Compound, Symmetry, System, Functional, Remark, Result
Si-terminated PtSi(011) slab (axes b < a < c) carrying adsorbed CH₂CHCH₂, -, -, rev-vdW-DF2, -, "net Bader charge of the adsorbate -1.17 e; adsorbate-induced work function change, one adsorbate per 1.58 nm² -0.38 eV; ω_max of the adsorbate (harmonic) 3031 1/cm"
amorphous Al2O3 on amorphous In3GaZn2O8, -, Zn atom (bonded to 5 O at 1.95 to 2.26 Å; 4.8 Å into the amorphous In3GaZn2O8 from the interface) in a stack, PBEsol ΔSCF on HSE06 geometries, atoms' shifts narrowly missed their lab check; one small model of the interface, Zn 2p binding energy shift relative to the average inside the amorphous In₃GaZn₂O₈ 0.20 eV; initial-state ΔBE(Zn 2p) vs. mean line in the a-In₃GaZn₂O₈ interior -0.01 eV; total minus initial-state Zn 2p core-level shift (both relative to the mean line inside the amorphous In₃GaZn₂O₈) 0.21 eV
freestanding (001)-oriented brookite (Pbca) TiO₂ film 6 cation layers thick, -, "orientation given for a 9.2 × 5.4 × 5.1 Å bulk cell, each surface carrying 5 adsorbed H₂O per 50 Å²", r2SCAN+rVV10, not checked against measurements; some molecules are loosely bound and turn easily; sensitive to the arrangement of H; the k-mesh can miss a band edge, ionization energy of the surface with the higher vacuum level 6.78 eV; lower of the two faces' vacuum levels minus the valence band edge energy 6.04 eV; electron affinity referenced to the higher of the slab's two vacuum levels 3.99 eV; lower-vacuum-level-side electron affinity 3.25 eV; theoretical bandgap (counting any surface states) 2.8 eV
decomposition of surface-bound CN to surface-bound carbon and nitrogen atoms on nickel/silicon-terminated NiSi(111), -, -, harmonic transition-state theory on r2SCAN+rVV10//rev-vdW-DF2, the same calculation in rev-vdW-DF2 missed its lab check on barriers; the surface itself rearranges, "log10(k_rev/s⁻¹) at 300 °C, per site at unit coverages -2.1"
formation of HCl and Si(OH)₂(GeH₃)(OGeH₃) from HOCl and Si(OH)₂(GeH₃)₂ in aqueous solution, -, "purely implicit solvation in pure water, undissociated molecules at 1 M", ωB97M-V/SMD//B3LYP-D4, checked against only a few measurements, "reaction free energy at 25 °C -385.3 kJ mol⁻¹; reaction energy (electronic, no ZPE or thermal corrections) -390.2 kJ mol⁻¹"
InGaZnO₄ (amorphous), -, "O atom (bonded to 3 In and 1 Ga; 3.58 Å from the defect) at an O vacancy holding one H (charge -1; as H on metal; the missing O was bonded to 3 In and 1 Ga; nearest metals In at 2.1 Å, In at 2.3 Å, Ga at 2.4 Å, In at 2.6 Å and Ga at 3.7 Å)", r2SCAN, "not checked against measurements; a learned potential made the glass; metals trap two of the electrons, and in HSE06 such forms are almost never as stable as charge +1; without the cell's charged background, about 0.2 eV higher per unit of positive charge; with the core hole its sign may differ", initial-state O 1s core-level binding energy shift relative to the O average in the defect-free film 0.18 eV; initial-state O 1s core-level binding energy shift relative to the same atom in the defect-free structure -0.19 eV
gas-phase dissociative electron attachment e⁻ + WOCl4(NCMe) → WCl4(NCMe) + O⁻, -, NCMe: acetonitrile, ωB97M-V//ωB97X-D3(BJ), not checked against measurements, thermodynamic threshold (T = 0 K) 4.04 eV
β-Si3N4, P63/m, "S on N's site, on the N site with 3 Si neighbours at a mean 1.73 Å, net spin 0 μB at charge +1 and 1 μB at charge 0", HSE06, "one charge is never the lowest (negative U); one vibration describes it poorly; from an extrapolated curve; such barriers missed their lab check, and real ones can be far lower", "classical e⁻ capture barrier (CCD curve crossing, q_initial = +1) 0.07 eV; nonradiative electron capture barrier in the Marcus approximation, charge state +1 before capture 0.07 eV; E_b (Marcus), hole capture, q = 0 0.31 eV"
TiN(001)/m-HfO₂(010)/TiN(001) stack with 3.7 extra O atoms per nm², -, Hf atom (bonded to 6 O at 2.04 to 2.16 Å; 3.4 Å into the monoclinic HfO2(010) from the electrode's outer plane) in a stack, PBEsol ΔSCF on r2SCAN geometries, "atoms' shifts narrowly missed their lab check; one small model of the interface; a final state screened by an electron from the metal, up to 1 eV under the poorly screened one; the oxide's binding energies are probably too high", "E_B^F(Hf 4f, solid) − E_B^V(Hf 4f, HfF₄ gas) -8.37 eV"
an isolated pair of neutral Ti and Cd atoms, -, lowest electronic state found, scalar-relativistic r2SCAN, -, energy of the next electron configuration found above the lowest at 1.3 Å separation 0.39 eV; energy of the next electron configuration found above the lowest at 1.4 Å separation 0.23 eV; energy of the next electron configuration found above the lowest at 1.5 Å separation 0.26 eV; energy of the next electron configuration found above the lowest at 1.6 Å separation 0.63 eV; energy of the next electron configuration found above the lowest at 1.8 Å separation 0.77 eV; energy of the next electron configuration found above the lowest at 2 Å separation 0.54 eV
amorphous Ta₂O₅ with 4.7 OH per 100 Å² of surface, -, "H2 adsorbed on a full inhibitor layer of bis(dimethylamino)dimethylsilane (bound by SiMe2(NMe2)2 + H* → SiC4H12N* + C2H7N; 3.1 per nm²), 1.27 nm² of surface per supercell", transition-state theory on HSE06-D3(BJ)//r2SCAN+rVV10, r2SCAN+rVV10 missed its lab check on layers' densities and losses; one patch of a glass that a learned potential made; the slab has a lower form, "150 °C rate constant for desorption as the intact molecule, as log10(k/s⁻¹) 11.9; 250 °C rate constant for desorption as the intact molecule, as log10(k/s⁻¹) 11.8; 350 °C rate constant for desorption as the intact molecule, as log10(k/s⁻¹) 11.7; 450 °C rate constant for desorption as the intact molecule, as log10(k/s⁻¹) 11.6"
N on O's site near the interface of amorphous SiO₂ on amorphous InGaZnO₄ (model 2), -, "a-InGaZnO₄ side of interface 1, d = 6.4 Å", TASK, one site in one model; a metastable level in HSE06; the glass itself may hold the carrier; a nearby site is lower; a lower state of another sort isn't counted; includes a wider rearrangement of the stack; the same calculation in HSE06 missed its lab check, (+2/+1) charge transition level above the a-InGaZnO₄ VBM 0.69 eV; (+1/0) charge transition level above the a-InGaZnO₄ VBM 0.25 eV